Within a mean-field microkinetic model on RPBE//rev-vdW-DF2 (worse than guessing on published processes), thermal ALD of Rh on Rh(211) from Rh(C2H4)2(acac), then NH3 (doses: 10 Pa for 2 s then 100 Pa for 10 s, with 5 s purges, acac: acetylacetonate) (remark: this model missed its lab check; every site acts as a step edge in the model; the model has no sink for the precursor's carbon, so any that stays limits growth; saturation is unsure, as dense layers rebuild the surface; no growth of Rh, with solid C favoured; that may be false, as this functional puts deposition too far uphill; not yet steady) is found to have a net Rh growth per cycle (100 °C) of 0.0068 atoms/nm².
RhSi thermal ALD with sequential Rh(CH₂CHCH₂)(CO)₂ and SiH₄ pulses on Si-terminated RhSi(011) (MnP-type cell with b < a < c) (doses: 10 Pa for 2 s then 100 Pa for 10 s, with 5 s purges) was studied in a mean-field microkinetic model on r2SCAN+rVV10//rev-vdW-DF2 (worse than guessing on published processes) (remark: this model missed its lab check; growth from the precursor alone may be false; the model has no sink for the precursor's carbon, so any that stays limits growth; unlimited, CVD-like growth from an endless supply of gas, with solid C favoured; the amount may depend on the film's assumed reach), where its net Rh growth per cycle (400 °C) equals 16 atoms/nm² and its net Si growth per cycle (400 °C) equals 21 atoms/nm².